unsupported (001) nanosheet comprising 6 cationic layers of orthorhombic Pca21-HfO₂, polar axis c, 1×2 cell, with 2 × (OH⁻ added on the positive face and H⁺ added on the negative face), doped with 1 Al for Hf and 1 F for O per 52 Å² cell, dopants in the outermost cation layer at the polarization's positive face by LDA on r2SCAN+rVV10 geometries (remark: not checked against measurements) → solution energy (taking up corundum and HF and giving off monoclinic HfO2 and H2O) -1.252 eV per Al
vacuum-separated ZrO₂ (1̄11) slab containing 6 cation layers and constructed from the monoclinic structure (space group P21/c), bare, doped with 1 Al for Zr and 1 interstitial H per 44 Å² cell, dopants in the outermost cation layer by r2SCAN on r2SCAN+rVV10 geometries (remark: not checked against measurements) → dissolution energy of aluminium from α-alumina and H₂O, with monoclinic ZrO₂ as by-product -0.105 eV per Al, change in E_vac(dopant side) − E_vac(far side) due to doping -0.21 eV